Computed values

With r2SCAN meta-GGA, we obtain for tetragonal Ti2Fe2CoRhGa2 (P-4m2, no. 115) a G-modulus of 125 GPa, a Young's modulus of 308 GPa, a negative ratio of transverse to axial strain of 0.23, a calculated density of 8.44 g/cc, a modulus of hydrostatic compression of 190 GPa and a universal anisotropy factor A_U of 0.05.

Calculations on orthorhombic Sc5Sn (Cmmm, no. 65) with r2SCAN meta-GGA yield a G-modulus of 39.5 GPa, a Young's modulus of 98.4 GPa, a negative ratio of transverse to axial strain of 0.25, a calculated density of 4.01 g/cc, a modulus of hydrostatic compression of 64.7 GPa and a universal anisotropy factor A_U of 0.84.

Calculations on monoclinic LiCaI3 (P21/m, no. 11) with r2SCAN+rVV10 yield a G-modulus of 5.5 GPa, a Young's modulus of 14.4 GPa, a negative ratio of transverse to axial strain of 0.30, a calculated density of 3.84 g/cc, a modulus of hydrostatic compression of 10.2 GPa and a universal anisotropy factor A_U of 3.6.

Calculations on monoclinic KV6O11 (P21, no. 4) with r2SCAN+U yield a G-modulus of 72.6 GPa, a Young's modulus of 192 GPa, a negative ratio of transverse to axial strain of 0.32, a calculated density of 4.52 g/cc, a modulus of hydrostatic compression of 177 GPa and a universal anisotropy factor A_U of 1.1.

With r2SCAN+rVV10, we obtain for La6SbAs3P2 (C2/m) a G-modulus of 43.1 GPa, a Young's modulus of 107 GPa, a negative ratio of transverse to axial strain of 0.25, a calculated density of 5.78 g/cc, a modulus of hydrostatic compression of 70.2 GPa and a universal anisotropy factor A_U of 0.84.

With r2SCAN meta-GGA, we obtain for orthorhombic Ho2Ru3Ge5 (Ibam, no. 72) a G-modulus of 76.8 GPa, a Young's modulus of 197 GPa, a negative ratio of transverse to axial strain of 0.28, a calculated density of 9.53 g/cc, a modulus of hydrostatic compression of 151 GPa and a universal anisotropy factor A_U of 0.13.

Calculations on tetragonal Y2Ni3PdGa4 (P-4m2, no. 115) with r2SCAN meta-GGA yield a G-modulus of 38.0 GPa, a Young's modulus of 103 GPa, a negative ratio of transverse to axial strain of 0.36, a calculated density of 7.46 g/cc, a modulus of hydrostatic compression of 122 GPa and a universal anisotropy factor A_U of 0.81.

Calculations on triclinic C26H42N4 (P-1, no. 2) with r2SCAN+rVV10 yield a G-modulus of 5.4 GPa, a Young's modulus of 14.1 GPa, a negative ratio of transverse to axial strain of 0.31, a calculated density of 1.23 g/cc, a modulus of hydrostatic compression of 11.6 GPa and a universal anisotropy factor A_U of 1.8.

With r2SCAN meta-GGA, we obtain for orthorhombic La2Mg4IrAu (Amm2, no. 38) a G-modulus of 22.9 GPa, a Young's modulus of 61.0 GPa, a negative ratio of transverse to axial strain of 0.33, a calculated density of 6.67 g/cc, a modulus of hydrostatic compression of 60.5 GPa and a universal anisotropy factor A_U of 2.7.

With r2SCAN meta-GGA, we obtain for tetragonal Zr4AgIn3 (I4/mmm, no. 139) a G-modulus of 39.6 GPa, a Young's modulus of 105 GPa, a negative ratio of transverse to axial strain of 0.33, a calculated density of 7.94 g/cc, a modulus of hydrostatic compression of 103 GPa and a universal anisotropy factor A_U of 2.0.

Calculations on hexagonal LuPtSn (P-62m, no. 189) with r2SCAN meta-GGA yield a G-modulus of 61.6 GPa, a Young's modulus of 159 GPa, a negative ratio of transverse to axial strain of 0.29, a calculated density of 13 g/cc, a modulus of hydrostatic compression of 126 GPa and a universal anisotropy factor A_U of 0.23.

With r2SCAN meta-GGA, we obtain for tetragonal Ti2N2F (I4/mmm, no. 139) a G-modulus of 122 GPa, a Young's modulus of 310 GPa, a negative ratio of transverse to axial strain of 0.27, a calculated density of 4.51 g/cc, a modulus of hydrostatic compression of 223 GPa and a universal anisotropy factor A_U of 1.8.

With r2SCAN meta-GGA, we obtain for rhombohedral Sc3Ni8Zn (R3m, no. 160) a G-modulus of 66.9 GPa, a Young's modulus of 176 GPa, a negative ratio of transverse to axial strain of 0.32, a calculated density of 7.16 g/cc, a modulus of hydrostatic compression of 160 GPa and a universal anisotropy factor A_U of 0.30.

Calculations on rhombohedral BaPd2In (R-3m, no. 166) with r2SCAN meta-GGA yield a G-modulus of 20.7 GPa, a Young's modulus of 55.0 GPa, a negative ratio of transverse to axial strain of 0.33, a calculated density of 7.43 g/cc, a modulus of hydrostatic compression of 50.4 GPa and a universal anisotropy factor A_U of 0.78.

Calculations on Sr3Co2TiO9 (C2) with r2SCAN+U yield a G-modulus of 82.9 GPa, a Young's modulus of 206 GPa, a negative ratio of transverse to axial strain of 0.24, a calculated density of 5.46 g/cc, a modulus of hydrostatic compression of 134 GPa and a universal anisotropy factor A_U of 0.15.

With r2SCAN meta-GGA, we obtain for NdAu3Al7 (R-3c) a G-modulus of 71.5 GPa, a Young's modulus of 176 GPa, a negative ratio of transverse to axial strain of 0.23, a calculated density of 7.66 g/cc, a modulus of hydrostatic compression of 110 GPa and a universal anisotropy factor A_U of 0.23.